DFT results

1. Ni$_6$Y$_3$Zn$_5$ in Immm, (001) face, spin polarisation off: r2SCAN surface energy per unit area 1.2 J m-2
2. Li$_2$SrSiO$_4$ (lithium strontium orthosilicate) in P3$_1$21: AMSET without the carriers' screening of phonons (r2SCAN's bands fitted to HSE06's, with spin-orbit coupling) relative contribution of polar optical phonons to hole scattering in the pure crystal at 900 K 96 %, p-type power factor anisotropy at 900 K (AMSET, best-axis peak over worst-axis value at the same doping) 1.2, AMSET best-axis power factor S²σ at optimal hole doping at 900 K 0.8 μW/(cm K²), electrical conductivity σ computed with AMSET for 10¹⁹ cm⁻³ hole doping at 900 K 0.00 S/cm, μ$_p$ from AMSET at 900 K and 10¹⁹ holes/cm³ 0.0 cm² V⁻¹ s⁻¹
3. Ca2Si5N8 in Cc: r2SCAN with the gap of HSE06, with independent particles maximum principal index of refraction at λ = 633 nm 2.00
4. A15 Nb$_3$Rh: r2SCAN r2SCAN square-wire resistivity ρ (w = 8 nm, T = 300 K) 45.2 uOhm cm